HSE06 gives K2Ge2F4ICl in Pm, monoclinic (remark: doubtful: it includes the strain energy of another functional's geometry) an energy of mixing from KGeF2Cl and KGeF2I in the P21/m structure of 9.823 meV/atom.